r2SCAN-D4/SMD//B3LYP-D4 with 12 explicit outer waters run on coordination of the H2PO4⁻ anion to [Cu(H2PO4)(H2O)4]⁺ in water to yield neutral [Cu(H2PO4)2(H2O)3] and release one H2O, ligand, in any protonation state: phosphate (remark: the same calculation in ωB97M-V/SMD missed its lab check; the method's mean absolute error on like measurements is 1.9 log units) finished: log10 of the stability constant at 25 °C = 3.0
ωB97M-V//r2SCAN+rVV10 run on amorphous HfO2 with 6.7×10¹⁴ OH/cm², reaction O-[C4H12NSi]* + Hf(NEtMe)4 → O-Hf(NEtMe)3* + [C4H12NSi]NEtMe (Hf(NEtMe)4 = tetrakis(ethylmethylamido)hafnium) at a full inhibitor layer of bis(dimethylamino)dimethylsilane (bound by SiMe2(NMe2)2 + H* → SiC4H12N* + C2H7N; 1.7 per nm²), less one molecule per cell,, simulation cell cross-section 1.19 nm² (remark: not checked against measurements; crowded by its periodic images; from a constrained structure, not a true saddle; one patch of a glass that a learned potential made) finished: activation barrier relative to the adsorbed state = 1.27 eV
a collision-limit estimate on PBE0-D3(BJ) with Lindemann falloff run on gas-phase reaction RuF4 → RuF3 + F (remark: not checked against measurements) finished: upper-limit log10 k (k in s⁻¹) at 300 °C with 100 Pa of N2 as bath gas = -15.3
PBE0-D3(BJ)/SMD//B3LYP-D4 run on aqueous oxidation of the Si-Si bond of SiH2-SiH2 in the ring SiH2(SiH2)3 (a cluster model of amorphous silicon) by HO2⁻, 3 additional explicit water molecules, 1 M etchant, stepwise oxidation (remark: this method missed its lab check) finished: free energy of the product complex with respect to the isolated reactants at 25 °C = -518.6 kJ/mol